Computed values

At the LDA level, tetragonal Ti<sub>3</sub>MnRh<sub>2</sub> (#123) shows a density of electronic states g(E) within roughly 0.4 eV on either side of the Fermi level of 0.814 states/eV per atom.

According to TM, tetragonal Pt<sub>4</sub>InP (#123) has a density of electronic states g(E) within roughly 0.4 eV on either side of the Fermi level of 0.328 states/eV per atom.

At the HSE06 level, a substitutional Sn impurity at the Ge site (SnGe) in hexagonal HfRh<sub>6</sub>Ge<sub>3</sub>P (#187) (1 of 9 replaced) shows a density of electronic states g(E) within roughly 0.4 eV on either side of the Fermi level of 0.323 states/eV per atom.

According to HSE06, a substitutional W impurity at the Ta site (WTa) in orthorhombic TiTaRuCo (#47) (1 of 8 replaced) has a density of electronic states g(E) within roughly 0.4 eV on either side of the Fermi level of 0.299 states/eV per atom, a spin polarization near E<sub>F</sub> of 37.21 %, a total magnetization of the cell of 15.43 μB and a highest spin moment of any atom of 1.866 μB.

At the r2SCAN level, a substitutional Ag impurity at the Rh site (AgRh) in tetragonal RhAl<sub>5</sub> (#140) (25% Ag-doped) shows a density of electronic states g(E) within roughly 0.4 eV on either side of the Fermi level of 0.273 states/eV per atom.

At the HSE06 level, a neutral In interstitial in In3Al5N6P2 (P3m1) (64-atom cell) shows a density of electronic states g(E) within roughly 0.4 eV on either side of the Fermi level of 0.036 states/eV per atom.

According to optB88-vdW, a neutral H interstitial defect (H<sub>i</sub>) in orthorhombic TiNbMo<sub>6</sub> (#38) (32-atom simulation cell) has a density of electronic states g(E) within roughly 0.4 eV on either side of the Fermi level of 0.600 states/eV per atom.

At the AM05 level, a substitutional Pt impurity at the Au site (PtAu) in hexagonal NbAu<sub>2</sub> (#191) (3.12% Pt-doped) (remark: doubtful: the cells may differ in a second way, such as a distortion that only some of them made, so their differences needn't come from the stated change) shows a density of electronic states g(E) within roughly 0.4 eV on either side of the Fermi level of 0.371 states/eV per atom.

According to PBEsol, FeCo7Pt8 (C2/m) has a density of electronic states g(E) within roughly 0.4 eV on either side of the Fermi level of 1.124 states/eV per atom, a spin polarization near E<sub>F</sub> of -52.64 % and a highest spin moment of any atom of 2.969 μB.

According to HSE06, a neutral native O interstitial (O<sub>i</sub>) in cubic SrW<sub>4</sub>O<sub>12</sub> (#229) (34-atom simulation cell) has a density of electronic states g(E) within roughly 0.4 eV on either side of the Fermi level of 0.289 states/eV per atom.

According to HSE06, a substitutional N impurity at the C site (NC) (site 1 of 2) in hexagonal W<sub>4</sub>C<sub>3</sub>Si (#194) (16.7% N-doped) has a density of electronic states g(E) within roughly 0.4 eV on either side of the Fermi level of 0.414 states/eV per atom.

At the r2SCAN level, a substitutional Pt impurity at the Ni site (PtNi) (site 2 of 3) in tetragonal Ni<sub>8</sub>In<sub>2</sub>Bi (#123) (1 of 32 replaced) shows a density of electronic states g(E) within roughly 0.4 eV on either side of the Fermi level of 0.893 states/eV per atom.

According to HSE03, a substitutional Sn impurity at the Mg site (SnMg) (next to 2 Cu, 2 La and 8 Mg) in hexagonal Mg<sub>4</sub>LaCu (#189) (1 of 24 replaced) has a density of electronic states g(E) within roughly 0.4 eV on either side of the Fermi level of 0.479 states/eV per atom.

At the PBEsol level, orthorhombic CoAl<sub>3</sub> (#63) shows a density of electronic states g(E) within roughly 0.4 eV on either side of the Fermi level of 0.338 states/eV per atom.

At the r2SCAN+rVV10 level, monoclinic Ti<sub>3</sub>TaC (#12) shows a density of electronic states g(E) within roughly 0.4 eV on either side of the Fermi level of 0.877 states/eV per atom.

At the r2SCAN+rVV10 level, a substitutional Cu impurity at the Ni site (CuNi) in hexagonal CaNi<sub>2</sub>Zn<sub>3</sub> (#191) (1 of 12 replaced) shows a density of electronic states g(E) within roughly 0.4 eV on either side of the Fermi level of 0.448 states/eV per atom.